Computed values

At the GGA-PBE level, AlGaIn5N7 (space group R3m) (+1.2% isotropic strain within the (0001) plane) shows a strain normal to the (0001) plane of -0.650 %.

At the r2SCAN+D3(BJ) level, ZnMgO2 (space group R3m) (remark: doubtful: it includes the strain energy of another functional's geometry) shows a formation energy of -2.3 eV per atom.

According to GGA-PBEsol, Ti3ZrO8 (space group C222) (+1.2% isotropic strain within the (100) plane) has a longest distance from O to its first shell of neighbours of 2.120 Å and a strain normal to the (100) plane of -1.379 %.

According to HSE06@PBE, tetragonal ruthenium sesquisilicide (+1.5% biaxial strain in (001), no Poisson relaxation) has a computed smallest direct gap of 0.731 eV. In the lab, unstrained Ru2Si3 (tetragonal, P-4c2) shows a band gap of 0.44 eV (high-temperature phase, above 1200 K, high-temperature resistivity).